DD-RSH-CAM gives Ta on Zr's site in HfZrO4 (space group Cmmm) (remark: this method missed its lab check on levels) a zero-phonon line for hole capture in charge state 0 of 5.20 eV, a structural relaxation energy after a defect of charge 0 captures a hole of 1.30 eV, a mean phonon energy E_ph for capture of a hole by the 0 charge state of 81 meV, a Huang–Rhys factor (lower bound) for hole capture in the 0 charge state of 16.0, a classical barrier for nonradiative hole capture in charge state 0 of 2.92 eV and a vertical emission energy for radiative hole capture by the 0 state of 3.90 eV. HSE06 on r²SCAN geometries gives a Zn atom (bonded to 5 O at 1.98 to 2.14 Å) in amorphous In-Zn-O with In:Zn = 1:1 (defect-free, quenched sample 2) (remark: such values missed their lab check; a learned potential made the glass) a QCC C_Q for Zn-67 of 14.0 MHz. r²SCAN predicts that H interstitial in low-density amorphous InGaZnO₄ (5.24 g/cm³) (charge -1, with H bonded to Zn at 1.60 Å, and 2.71 Å from the nearest O) (remark: a learned potential made the glass; this method's wavenumbers just missed their lab check) has a highest harmonic vibrational frequency of H of 1590 cm⁻¹ and a Bader charge of H of -0.45 e. BEEF-vdW on rev-vdW-DF2 geometries gives an ordered monolayer of the phosphonic acid C12H11O3P (R-PO(OH)2 → RPO3H* + ½ H2, R = biphenyl-4-yl) on Cu(111) (clean surface) (4.55 molecules per nm², 2 per cell) (remark: not checked against measurements) an energy change per molecule on reaction of the gas with the uncoated surface (negative if energy is released) of -1.25 eV and a surface work function prior to functionalisation of 4.99 eV. HSE06 on r²SCAN+rVV10 geometries gives co-substituted Sc_Al–O_N pair at the 180° (10-10) DW in wurtzite-phase AlN (the zigzag inversion boundary IDB*, charge +1, defect at (0.333, 0.667, 0) and (0.333, 0.667, 0.5) of the non-polar parent's cell, one defect per 93 Å² of wall, wall moving held flat) (remark: not checked against measurements; uncorrected for its images' field, which can attract the wall) an E_a for the wall step through the defect, easier direction of 2.988 eV, a barrier to the wall stepping through the defect in the less favorable direction of 3.508 eV, an overall energy barrier for the domain wall to pass the defect, easier direction of 3.343 eV and an overall migration barrier of the domain wall past the defect in the harder direction of 3.524 eV. r²SCAN+rVV10 gives strontium- and hafnium-codoped wurtzite AlN, with 25% and 25% of cation sites occupied, respectively (stress-free, one quasi-random Al24Sr12Hf12N48 cell) an effective coordination number of nitrogen of 3.0 and a mean bond length at N sites of 1.961 angstrom. HSE gives wurtzite GaN with Be on 18.8% of the cation sites and compensating vacancies on 6.25% of the N sites (stress-free, one quasi-random Ga39Be9N45 cell) (remark: this method missed its lab check) a computed E_g (counting any defect levels) of 2.47 eV. transition-state theory on ωB97M-V//PBE0-D3(BJ) gives the gas-phase reaction Ga(nPr)3 → GaH(nPr)2 + propene (remark: not checked against measurements) a lg(k∞/s⁻¹) at T = 200 °C of -2.0, a lg(k∞/s⁻¹) at T = 300 °C of 0.8 and a lg(k∞/s⁻¹) at T = 400 °C of 2.7. transition-state theory on r²SCAN+rVV10 predicts that bis(cyclopentadienyl)dimethylhafnium adsorbed on a full inhibitor layer of acetylacetone (enol) (bound by Hacac + OH* → C5H7O2* + H2O; 3.3 per nm²) on a-HfO₂ slab with 6.7 surface OH per nm² (1.19 nm² cell, gas at 10 Pa) (remark: not checked against measurements; one patch of a glass that a learned potential made; with estimated vibrations) has a common logarithm of the fraction of sites occupied by the intact molecule at equilibrium at 250 °C, disregarding reactions of -8.6. r²SCAN predicts that the N_Si-Oᵢ complex in Si (charge -1, C1 symmetry, local vibrational mode: the 2nd highest of 4) has a kinetic energy distribution (KED) fraction for the N atom in the defect of 0.77, a kinetic energy distribution (KED) fraction for one silicon atom 1.62 Å from the defect's oxygen of 0.12, a kinetic energy distribution (KED) fraction for one silicon atom 1.80 Å from the defect's nitrogen of 0.09 and an angle between ⟨110⟩ and the displacement of the defect N atom of 3 deg. transition-state theory on PBEsol predicts that a lone Rh adatom on an Ag-doped Rh(111) surface (1/4 of top-layer sites substituted) (remark: not checked against measurements; functionals disagree on its spin; the added element's arrangement is assumed; the prefactor is assumed, and may be tenfold off) has a per-path rate constant for adatom exchange with a surface atom at 25 °C of 5.4e-14 s⁻¹, a per-path rate constant for adatom exchange with a surface atom at 100 °C of 7.7e-09 s⁻¹, a per-path rate constant for adatom exchange with a surface atom at 250 °C of 0.0057 s⁻¹ and a per-path rate constant for adatom exchange with a surface atom at 400 °C of 10 s⁻¹. r²SCAN predicts that an O atom (bonded to 2 In, 1 Ga and 1 Zn at 1.93 to 2.27 Å) in amorphous In-Ga-Zn-O (In:Ga:Zn = 1:2:1) (defect-free, quenched sample 2) (remark: such values missed their lab check; a learned potential made the glass) has a ¹⁷O quadrupole coupling C_Q (eQV_zz/h) of -1.93 MHz and an EFG tensor asymmetry of 0.52. ωB97M-V//ωB97X-D3(BJ) gives the splitting of a free VCl₃(NCO) molecule into neutral VCl₂(NCO) and Cl fragments (remark: not checked against measurements) a bond strength (BDE, 0 K) of 2.89 eV. r²SCAN+rVV10 on rescaled r²SCAN geometries gives F trapped at a vacancy in Ta (space group Im-3m) (F next to 5 Ta) (remark: not checked against measurements) an interstitial F–vacancy binding energy without zero-point correction (positive = attractive) of 1.91 eV and an E_b(F–vacancy) for interstitial F (positive = bound, incl. r²SCAN ZPE) of 1.92 eV. PBE0-D3(BJ)//ωB97X-D3(BJ) gives gas-phase dissociative attachment (e + SiF(SH) → SH + SiF⁻) (remark: not checked against measurements) a thermodynamic threshold energy at 0 K of 2.77 eV. RPBE//rev-vdW-DF2 gives the reaction MoI4* + SiI3* → MoI3* + SiI4* on Si-terminated tetragonal MoSi2(112) (remark: this method puts whole depositions too far uphill; an adsorbate has partly split) a reaction energy E_rxn, non-interacting separate adsorbates of -1.54 eV. rev-vdW-DF2 predicts that free-standing hexagonal BN monolayer with one B atom replaced by Re has a stable defect charge q (E_F = midgap) of 0.00 e. PBE0-D3(BJ)//ωB97X-D3(BJ) gives the gas-phase reaction e + CF₃COF → CF₃CO + F⁺ + 2e (parent molecule: trifluoroacetyl fluoride) a thermodynamic threshold energy at 0 K of 22.46 eV. r²SCAN on HSE06 geometries gives N on O's site in rutile SnO2 (space group P42/mnm) (charge +3, spin 1, about C1 symmetry, nucleus: N with 1 O at 1.27 Å and 1 Sn at 2.22 Å, part of the defect and with the most spin) (remark: this charge is never the stable one; in a test radical the isotropic part was over 25% off the all-electron value) an isotropic hyperfine parameter A_iso of ¹⁴N of 46.9 MHz and an axial part b of the ¹⁴N hyperfine interaction (A∥ = a_iso + 2b) of -18.1 MHz. r²SCAN+rVV10//rev-vdW-DF2 gives the dissociation of adsorbed CCH₂CHC into adsorbed CCHCHC and H on Ru(0001) (remark: the same calculation in rev-vdW-DF2 missed its lab check) an energy barrier for the surface reaction from the adsorbed initial state of 0.34 eV. RPBE gives WSi2 (space group I4/mmm) (C11b structure, in tension along [100], other stresses relaxed) (remark: past the first instability in r2SCAN) a true stress in tension at 13.8% strain of 33.5 GPa, a true stress in tension at 15% strain of 33.5 GPa, a true stress in tension at 16.2% strain of 32.7 GPa and a true stress in tension at 17.5% strain of 30.0 GPa. r²SCAN predicts that an O atom (bonded to 1 In and 3 Zn; 3.44 Å from the defect) at an O vacancy holding one H (charge +1; as H on metal; the missing O was bonded to 1 In and 3 Zn; nearest metals Zn at 1.9 Å, Zn at 2.0 Å, In at 2.3 Å, Zn at 2.4 Å and Zn at 3.1 Å) in amorphous In-Zn-O with In:Zn = 1:3 (remark: such values missed their lab check; a learned potential made the glass) has a ¹⁷O quadrupole coupling C_Q (eQV_zz/h) of 1.47 MHz and an EFG tensor asymmetry of 0.56. binary-encounter-Bethe (BEB) theory on Hartree-Fock orbitals with an ωB97M-V threshold predicts that gaseous AlEt3 (name: triethylaluminium) (remark: not checked against measurements) has a total electron-impact ionization cross section at the peak of 20.5 Å² and a peak position of the electron-impact ionization cross section of 70 eV. HSE06 on r²SCAN geometries predicts that Na interstitial at the Si-core 90° basal Shockley partial dislocation in SiC (space group P6₃mc) (4H polytype, Burgers vector 1/3⟨1-100⟩, line along ⟨11-20⟩, glide plane (0001), core structure: glide set, with the double-period reconstruction, one defect per 12.3 Å of line) (remark: not checked against measurements) has a most stable charge state at the dislocation core with the Fermi level at mid-gap of 1 e and a most stable charge state in the bulk with the Fermi level at mid-gap of 1 e.